low-density a-InGaZnO4 (ρ = 4.75 g/cm³), Zn atom (bonded to 4 O at 1.89 to 2.09 Å), quenched structure 7, no defects by r²SCAN (remark: such values missed their lab check; a learned potential made the glass) => quadrupole coupling C_Q of ⁶⁷Zn 24.3 MHz, field-gradient asymmetry η 0.70